Calculated properties

oxygen vacancy with incorporated chlorine near the interface between amorphous HfO2 and the amorphous In2O3 beneath it (depth in a-HfO2 = 1.0 Å, relative to interface 1) was studied in HSE06 (remark: one site in one model; a lower structure may be missing; not checked against measurements), where its binding energy of Cl relative to a free Cl atom (positive if bound), Fermi level at midgap of amorphous In2O3 equals 1.81 eV and its energy gain on capture of a free Cl atom (positive if bound), Fermi level at the a-In2O3 conduction band minimum equals 2.82 eV.
the gas-phase dissociation Rh(MeCp)(cod) → Rh(cod) + MeCp (cod: 1,5-cyclooctadiene) was studied in B2GP-PLYP-D3(BJ)//ωB97X-D3(BJ) (remark: not checked against measurements), where its bond strength (BDE, 0 K) equals 4.31 eV.
Within PBEsol, a random distribution of Cl on the N sublattice of TaN (No. 225) (6% of N sites, equivalent to 2.9 per 100 total lattice sites) (remark: the perfect host distorts too) is found to have a typical Cl–Cl nearest-neighbor distance of 4.00 Å, a typical interatomic distance from chlorine to the closest nitrogen atom of 2.88 Å, a typical interatomic distance from chlorine to the closest tantalum atom of 2.51 Å, a typical N–N nearest-neighbor distance of 2.87 Å, a typical interatomic distance from nitrogen to the closest tantalum atom of 2.16 Å and a typical Ta–Ta nearest-neighbor distance of 2.80 Å.
hcp Ru(0001) on both sides of 28.1 O atoms per nm² (stacking from bottom to top, close-packed rows parallel) was studied in r2SCAN (remark: this method missed its lab check; an idealized interface; a small or negative work is unsure; a lower structure may exist), where its separation energy per unit area at the weakest plane equals 0.07 J/m^2.
one iron atom on an unsupported 1T-phase SnS2 monolayer with one sulfur vacancy on the upper side (deposited from above, final relaxed position) was studied in r2SCAN+rVV10, where its Fe Bader charge equals 0.62 e, its atomic moment of iron by Hirshfeld analysis equals 2.59 μ_B, its M_tot equals 2 μ_B, its shortest Fe–S interatomic distance equals 2.21 Å and its shortest Fe–Sn interatomic distance equals 2.52 Å.
P_Si-V_C in 4H-SiC (No. 186) (4H polytype, charge +2, spin 1/2, on the quasi-cubic site of C and the quasi-cubic site of Si, about C3v symmetry, nucleus: C with 4 Si at 1.87 to 1.89 Å, 4.34 Å from the atom with the most spin, mean of 6 alike) was studied in r2SCAN on HSE06 geometries, where its net unpaired spin inside the atomic Voronoi polyhedron equals 0.006 electrons.
Within HSE06 on r2SCAN+rVV10 geometries, substitutional P on the N site at the 180° domain wall lying in the (10-10) plane of wurtzite GaN (zigzag inversion domain boundary (IDB*), charge state q = 0, one defect per 99 Å² of wall, planar wall motion) (remark: not checked against measurements) is found to have a domain-wall step barrier through the defect, easier direction of 3.537 eV, an activation energy of the single wall step that crosses the defect, taken in the harder direction of 3.623 eV, an overall energy barrier for the domain wall to pass the defect, easier direction of 3.737 eV, a largest overall uphill energy for the domain wall to get past the defect, harder of the two directions of 3.755 eV and an activation energy for motion of an equal area of pristine domain wall of 3.425 eV.
the gas-phase reaction HfCpCl3 + Si(OH)(NH2)3 → Hf(OSi(NH2)3)Cl3 + CpH (second reactant: a molecular model of a silanol on nitride; surface modeled: silicon nitride) was studied in r2SCAN-D4//ωB97X-D3(BJ) (remark: not checked against measurements; another of the model's groups binds in the highest saddle, which may lie too low), where its Δ‡H at 298 K (singlet PES, referenced to separated reactants) equals -0.2 kJ mol⁻¹.
Within optB88-vdW//rev-vdW-DF2, the surface reaction cyclo[CCH2CH2CHCHCHCH2CH](ads) → cyclo[CCCH2CH2CHCHCHCH2](ads) + H(ads) on Rh(211) (remark: not checked against measurements) is found to have a surface reaction energy ΔE, each adsorbate in its own cell of -0.51 eV.
Within ωB97M-V//ωB97X-D3(BJ), the gas-phase DEA reaction CH2FCHF2 + e⁻ → CH2FCHF + F⁻ (parent molecule: 1,1,2-trifluoroethane) (remark: not checked against measurements) is found to have an Eth (thermochemical, 0 K) of 1.72 eV.
C_N-Ge_Si in β-Si3N4 (charge -1, on the N site with 3 Si at 1.73 to 1.74 Å, atom: C with 2 Si at 1.73 Å and 1 Ge at 1.80 Å, part of the defect) was studied in PBEsol ΔSCF on r2SCAN geometries (remark: such values missed their lab check), where its C 1s XPS chemical shift vs. C on the Si site (q = 0) equals -8.29 eV.
Within transition-state theory on r2SCAN+rVV10, the reaction Si-O + HF → Si-F + H-O of one molecule with one Si-O bond in densified vitreous SiO2 (single typical site: bond length 1.63 Å, Si under attack with 4 O neighbors, departing O with 2 Si neighbors and a bond angle of 148°) (remark: not checked against measurements; the glass is a bond-switching model; no tunnelling or back reaction) is found to have a lg A at 900 °C (prefactor A in s⁻¹, incl. ZPVE contribution) of 13.0.
Within r2SCAN+rVV10, the coincidence interface of Mo(001) with TiN(001) (near-coincidence 8:9 cell, rotated through 45°, TiN layer under -0.7% and -0.7% in-plane strain) (remark: not checked against measurements; an idealized interface; a lower structure may exist) is found to have a work of separation on the Mo side of the interface, with the Mo interfacial layer left behind of 5.53 J/m^2.
A C atom (bonded to 1 H at 1.10 Å and 3 Si at 1.92 to 1.96 Å; bonded to the added H; 3.9 Å into the 4H-SiC from the interface at the Si face (0001) of 4H-SiC) at interstitial H (charge +1; 4.5 Å into the 4H-SiC from the interface at the Si face (0001) of 4H-SiC) in a stack of nitrided SiO2 on the (0001) and (000-1) faces of 4H-SiC was studied in HSE06 ΔSCF (remark: atoms' shifts narrowly missed their lab check; one small model of the interface), where its C 1s binding energy shift with respect to the average in the interior of defect-free 4H-SiC equals 1.55 eV.
oxygen vacancy in amorphous indium–gallium–zinc oxide (In:Ga:Zn atomic ratio 1:1:2) (162-atom supercell, sample 7) was studied in DD-PBE0 + transition-state theory with r2SCAN prefactors (remark: a learned potential made the glass; not checked against measurements; corrected for the glass's own relaxation), where its log10 of the defect diffusion coefficient in cm²/s for charge state +2 at 100 °C equals -21.2, its log10 of the defect diffusion coefficient in cm²/s for charge state +2 at 200 °C equals -16.8, its log10 of the defect diffusion coefficient in cm²/s for charge state +2 at 300 °C equals -14.1 and its log10 of the defect diffusion coefficient in cm²/s for charge state +2 at 400 °C equals -12.3.
the gas-phase reaction Zr(NHiPr)(NMe2)3 → Zr(NH2)(NMe2)3 + propene was studied in ωB97M(2)//PBE0-D3(BJ) (remark: not checked against measurements), where its single-step enthalpy barrier at 298 K equals 281.9 kJ mol⁻¹.